First-principles data

## GeSi$_{6}$C$_{7}$ in R3m, #160, +0.5% uniaxial strain along [11-20]
GGA-PBE results
remark: doubtful
average electron effective mass: 0.42 m0

## ordered GaAs$_{0.75}$Sb$_{0.25}$ in Cm, #8, +1.5% biaxial strain in the (001) plane, other dimensions held
GFN1-xTB (tight binding) results
energy relative to the unstrained structure: 4.411 meV/atom
average in-plane stress (tensile positive): 1.792 GPa

## CrZr$_{2}$N$_{3}$ in I4/mmm, #139
GGA-PBE results
V/N: 11.4 Å³ per atom

## PbGe$_{9}$ in Imm2, #44, -3% uniaxial strain along [100]
GGA-PBEsol results
D(E) averaged from about 0.2 eV below to about 0.2 eV above E$_{F}$: 0.093 states/eV per atom
energy relative to the unstrained structure: 6.361 meV/atom
stress along the uniaxial loading direction (positive for tension): -2.671 GPa